DFT results

According to r2SCAN+rVV10, initially bare Si(111), with adatoms and rest atoms (2×2), after adsorbing 7.8 HF per nm² (1.53 nm² cell) (remark: a rebuilt layer, which a real surface needn't reach; from a provisional projection) has an average H–Si ICOHP of added H bonded to 1 Si of -6.12 eV and an average H–Si ICOBI of added H atoms coordinated to 1 Si of 0.93.